Computed values

## amorphous In-Ga-Zn-O (In:Ga:Zn = 3:2:1), O atom (bonded to 2 In and 1 Ga; 3.19 Å from the defect) at an O vacancy (charge +2; the missing O was bonded to 1 Ga and 3 Zn; nearest metals Zn at 2.4 Å, Zn at 2.5 Å, Zn at 2.6 Å, Ga at 2.7 Å and In at 3.1 Å)
r2SCAN results
remark: such values missed their lab check; a learned potential made the glass
¹⁷O C_Q: 5.23 MHz
η_Q: 0.70

## amorphous indium zinc oxide with an atomic In:Zn ratio of 1:5, O atom (bonded to 4 Zn at 1.95 to 2.00 Å), defect-free quenched configuration #5
r2SCAN results
remark: such values missed their lab check; a learned potential made the glass
¹⁷O C_Q: 1.17 MHz
η_Q: 0.89

## amorphous Ga-Zn oxide (Ga:Zn = 1:2), O atom (bonded to 1 Ga and 3 Zn; 3.05 Å from the defect) at an O vacancy holding one H (charge -1; as H on metal; the missing O was bonded to 2 Ga and 1 Zn; nearest metals Zn at 1.8 Å, Ga at 1.9 Å, Ga at 2.1 Å, Zn at 2.7 Å and Ga at 3.4 Å)
r2SCAN results
remark: such values missed their lab check; a learned potential made the glass; metals trap two of the electrons, and in HSE06 such forms are almost never as stable as charge +1
¹⁷O C_Q: 2.22 MHz
η_Q: 0.78

## amorphous indium zinc oxide with an atomic In:Zn ratio of 1:3, O atom (bonded to 1 In and 3 Zn; to 3 Zn without the defect; 2.45 Å from the defect) at interstitial H (charge -1; as H on metal; nearest metals Zn at 1.6 Å, Zn at 1.7 Å, Zn at 2.8 Å, Zn at 3.1 Å and Zn at 3.2 Å)
r2SCAN results
remark: such values missed their lab check; a learned potential made the glass; usually not the lowest form at this charge; includes a lasting rearrangement of the glass
¹⁷O C_Q: 2.39 MHz
η_Q: 0.81

## amorphous In-Zn oxide (In:Zn = 2:1), O atom (bonded to 4 In; 3.59 Å from the defect) at interstitial H (charge -1; as H on metal; nearest metals Zn at 1.7 Å, In at 2.1 Å, In at 2.2 Å, In at 3.0 Å and In at 3.0 Å)
HSE06 on r2SCAN geometries results
remark: such values missed their lab check; a learned potential made the glass; usually not the lowest form at this charge
¹⁷O C_Q: -2.98 MHz

## amorphous In-Ga-Zn-O (In:Ga:Zn = 1:2:1), O atom (bonded to 1 In and 2 Ga; 2.84 Å from the defect) at interstitial H (charge -1; as H on metal; nearest metals Ga at 1.6 Å, Zn at 2.2 Å, Zn at 2.6 Å, Ga at 3.1 Å and Ga at 3.2 Å)
HSE06 on r2SCAN geometries results
remark: such values missed their lab check; a learned potential made the glass; usually not the lowest form at this charge; includes a lasting rearrangement of the glass
¹⁷O C_Q: 5.34 MHz

## amorphous indium zinc oxide with an atomic In:Zn ratio of 1:2, O atom (bonded to 3 In and 1 Zn at 2.06 to 2.20 Å), defect-free quenched configuration #7
r2SCAN results
remark: such values missed their lab check; a learned potential made the glass
¹⁷O C_Q: -0.89 MHz
η_Q: 0.34

## amorphous indium gallium oxide with an atomic In:Ga ratio of 1:2, O atom (bonded to 1 In and 2 Ga at 1.81 to 2.11 Å), defect-free quenched configuration #6
HSE06 on r2SCAN geometries results
remark: such values missed their lab check; a learned potential made the glass
¹⁷O C_Q: 5.78 MHz

## amorphous indium gallium oxide with an atomic In:Ga ratio of 2:1, O atom (bonded to 4 In; 2.72 Å from the defect) at an O vacancy holding one H (charge +1; as H on metal; the missing O was bonded to 4 In; nearest metals In at 2.2 Å, In at 2.2 Å, In at 2.5 Å, In at 2.6 Å and Ga at 3.6 Å)
LAK on r2SCAN geometries results
remark: such values missed their lab check; a learned potential made the glass
¹⁷O C_Q: -2.71 MHz

## amorphous gallium zinc oxide with an atomic Ga:Zn ratio of 5:1, O atom (bonded to 2 Ga and 1 Zn; 2.92 Å from the defect) at interstitial H (charge +1; as a hydroxyl; nearest metals Ga at 2.4 Å, Ga at 2.4 Å, Ga at 2.5 Å, Ga at 2.9 Å and Zn at 3.1 Å)
r2SCAN results
remark: such values missed their lab check; a learned potential made the glass
¹⁷O C_Q: 5.51 MHz
η_Q: 0.21

## amorphous In-Ga-Zn oxide (In:Ga:Zn = 3:1:2), O atom (bonded to 2 In and 1 Zn; 2.77 Å from the defect) at an O vacancy with one H 2.8 Å away (charge -1; as H on metal; the missing O was bonded to 2 In, 1 Ga and 1 Zn; the metals nearest to the vacant site are In at 1.5 Å, In at 2.1 Å, Zn at 2.2 Å, Ga at 2.2 Å and Ga at 3.4 Å)
LAK on r2SCAN geometries results
remark: such values missed their lab check; a learned potential made the glass; metals trap two of the electrons, and in HSE06 such forms are almost never as stable as charge +1
¹⁷O C_Q: 3.24 MHz

## amorphous gallium zinc oxide with an atomic Ga:Zn ratio of 1:5, O atom (bonded to 4 Zn; 2.52 Å from the defect) at an O vacancy (charge +2; the missing O was bonded to 1 Ga and 2 Zn; nearest metals Zn at 1.8 Å, Zn at 1.8 Å, Ga at 2.9 Å, Zn at 3.1 Å and Zn at 3.5 Å)
HSE06 on r2SCAN geometries results
remark: such values missed their lab check; a learned potential made the glass
¹⁷O C_Q: 4.30 MHz

## amorphous indium gallium oxide with an atomic In:Ga ratio of 1:5, O atom (bonded to 1 In and 2 Ga at 1.83 to 2.13 Å), defect-free quenched configuration #7
HSE06 on r2SCAN geometries results
remark: such values missed their lab check; a learned potential made the glass; the sign means little, as η is near 1
¹⁷O C_Q: -4.11 MHz

## amorphous Ga2O3, O atom (bonded to 3 Ga; 3.95 Å from the defect) at an O vacancy with one H 3.0 Å away (charge -1; as H on metal; the missing O was bonded to 3 Ga; the metals nearest to the vacant site are Ga at 1.0 Å, Ga at 1.8 Å, Ga at 2.5 Å, Ga at 3.0 Å and Ga at 3.2 Å)
LAK on r2SCAN geometries results
remark: such values missed their lab check; a learned potential made the glass; metals trap two of the electrons; includes a lasting rearrangement of the glass
¹⁷O C_Q: 4.75 MHz

## amorphous In-Ga-Zn-O (In:Ga:Zn = 3:1:1), O atom (bonded to 2 In and 1 Ga; 3.72 Å from the defect) at an O vacancy holding two H (charge 0; as two H on metals; the missing O was bonded to 3 In and 1 Zn; nearest metals In at 2.1 Å, In at 2.1 Å, Zn at 2.3 Å, In at 2.5 Å and Zn at 2.9 Å)
r2SCAN results
remark: such values missed their lab check; a learned potential made the glass
¹⁷O C_Q: 6.03 MHz
η_Q: 0.52

## amorphous gallium zinc oxide with an atomic Ga:Zn ratio of 1:1, O atom (bonded to 4 Zn at 1.89 to 2.03 Å), defect-free quenched configuration #3
HSE06 on r2SCAN geometries results
remark: such values missed their lab check; a learned potential made the glass
¹⁷O C_Q: -1.49 MHz

## amorphous indium zinc oxide with an atomic In:Zn ratio of 5:1, O atom (bonded to 1 In and 2 Zn at 1.92 to 2.04 Å), defect-free quenched configuration #7
r2SCAN results
remark: such values missed their lab check; a learned potential made the glass
¹⁷O C_Q: -2.84 MHz
η_Q: 0.50

## amorphous In-Ga-Zn-O (In:Ga:Zn = 2:3:1), O atom (bonded to 1 In and 2 Ga; to 1 In and 3 Ga without the defect; 3.68 Å from the defect) at an O vacancy holding two H (charge +2; as one H on metal and a hydroxyl; the missing O was bonded to 2 In and 2 Ga; nearest metals Ga at 1.9 Å, Ga at 2.4 Å, In at 2.5 Å, In at 3.0 Å and In at 3.4 Å)
HSE06 on r2SCAN geometries results
remark: such values missed their lab check; a learned potential made the glass
¹⁷O C_Q: 5.18 MHz

## amorphous indium gallium oxide with an atomic In:Ga ratio of 1:1, O atom (bonded to 4 In; 3.98 Å from the defect) at interstitial H (charge -1; as a hydroxyl; nearest metals Ga at 2.3 Å, Ga at 2.6 Å, In at 2.6 Å, In at 2.9 Å and Ga at 3.1 Å)
HSE06 on r2SCAN geometries results
remark: such values missed their lab check; a learned potential made the glass; metals trap two of the electrons, and in HSE06 such forms are almost never as stable as charge +1; includes a lasting rearrangement of the glass; the sign means little, as η is near 1
¹⁷O C_Q: -1.69 MHz

## amorphous InGaZnO4 (a-InGaZnO4), O atom (bonded to 1 Ga and 2 Zn; 2.67 Å from the defect) at an O vacancy (charge +2; the missing O was bonded to 4 Zn; nearest metals Zn at 2.3 Å, Zn at 2.4 Å, Zn at 2.4 Å, Zn at 3.3 Å and Zn at 3.4 Å)
HSE06 on r2SCAN geometries results
remark: such values missed their lab check; a learned potential made the glass
¹⁷O C_Q: 5.54 MHz

## amorphous In-Ga-Zn-O (In:Ga:Zn = 1:4:1), O atom (bonded to 1 In and 2 Ga; 3.62 Å from the defect) at interstitial H (charge -1; as H on metal; nearest metals Zn at 1.8 Å, In at 1.9 Å, Ga at 2.9 Å, Zn at 2.9 Å and In at 3.1 Å)
LAK on r2SCAN geometries results
remark: such values missed their lab check; a learned potential made the glass; usually not the lowest form at this charge
¹⁷O C_Q: 4.22 MHz

## amorphous In-Ga-Zn oxide (In:Ga:Zn = 1:3:6), O atom (bonded to 2 Ga and 2 Zn; to 1 Ga and 2 Zn without the defect; 3.59 Å from the defect) at an O vacancy holding one H (charge -1; as H on metal; the missing O was bonded to 4 Zn; nearest metals Zn at 1.6 Å, Zn at 1.8 Å, Zn at 1.8 Å, Zn at 2.3 Å and Zn at 3.1 Å)
LAK on r2SCAN geometries results
remark: such values missed their lab check; a learned potential made the glass; metals trap two of the electrons, and in HSE06 such forms are almost never as stable as charge +1
¹⁷O C_Q: -2.39 MHz

## amorphous In-Ga-Zn-O (In:Ga:Zn = 2:1:2), O atom (bonded to 3 In at 2.10 to 2.18 Å), defect-free quenched configuration #5
r2SCAN results
remark: such values missed their lab check; a learned potential made the glass
¹⁷O C_Q: 3.98 MHz
η_Q: 0.58

## amorphous In-Ga-Zn-O (In:Ga:Zn = 2:1:3), O atom (bonded to 1 In and 2 Zn; to 1 In and 3 Zn without the defect; 3.09 Å from the defect) at an O vacancy holding two H (charge 0; as two H on metals; the missing O was bonded to 2 In and 2 Zn; nearest metals In at 2.2 Å, In at 2.2 Å, Zn at 2.4 Å, Zn at 3.1 Å and Zn at 3.1 Å)
LAK on r2SCAN geometries results
remark: such values missed their lab check; a learned potential made the glass
¹⁷O C_Q: 4.76 MHz

## amorphous Ga-Zn oxide (Ga:Zn = 2:1), O atom (bonded to 3 Ga at 1.88 to 1.94 Å), defect-free, quenched sample 6
r2SCAN results
remark: such values missed their lab check; a learned potential made the glass
¹⁷O C_Q: 5.99 MHz
η_Q: 0.36

## amorphous In-Ga oxide (In:Ga = 3:1), O atom (bonded to 3 In; 1.97 Å from the defect) at interstitial H (charge +1; as a hydroxyl; nearest metals In at 2.5 Å, In at 2.7 Å, In at 2.9 Å, In at 3.2 Å and In at 3.3 Å)
r2SCAN results
remark: such values missed their lab check; a learned potential made the glass
¹⁷O C_Q: 4.62 MHz
η_Q: 0.39

## amorphous In-Ga-Zn-O (In:Ga:Zn = 1:1:2), O atom (bonded to 1 In and 2 Ga; 2.34 Å from the defect) at interstitial H (charge -1; as H on metal; nearest metals Ga at 1.7 Å, In at 1.9 Å, Zn at 2.8 Å, Zn at 2.9 Å and Zn at 3.2 Å)
LAK on r2SCAN geometries results
remark: such values missed their lab check; a learned potential made the glass; usually not the lowest form at this charge
¹⁷O C_Q: 5.46 MHz

## amorphous In2O3 (a-In2O3), O atom (bonded to 3 In; 3.97 Å from the defect) at interstitial H (charge -1; as a hydroxyl; nearest metals In at 2.6 Å, In at 2.7 Å, In at 2.8 Å, In at 2.8 Å and In at 2.9 Å)
HSE06 on r2SCAN geometries results
remark: such values missed their lab check; a learned potential made the glass; metals trap two of the electrons, and in HSE06 such forms are almost never as stable as charge +1; includes a lasting rearrangement of the glass
¹⁷O C_Q: 4.81 MHz

## amorphous In-Ga-Zn-O (In:Ga:Zn = 5:1:6), O atom (bonded to 1 In and 3 Zn; 2.85 Å from the defect) at interstitial H (charge -1; as a hydroxyl; nearest metals Zn at 2.3 Å, Zn at 2.4 Å, Zn at 2.5 Å, In at 2.5 Å and Zn at 2.8 Å)
r2SCAN results
remark: such values missed their lab check; a learned potential made the glass; it may ionize in a larger cell; metals trap two of the electrons, and in HSE06 such forms are almost never as stable as charge +1
¹⁷O C_Q: -1.09 MHz
η_Q: 0.70